* monoclinic BiKMgS3 (space group #11): r2SCAN+rVV10 electron density of states mass 1.5 m_e, effective density of conduction states at 300 K 4.7e+19 per cm³, distance to the next conduction band 0.55 eV, hole mass 1.9 m_e, hole density of states mass 6.5 m_e, effective density of valence states at 300 K 4.1e+20 per cm³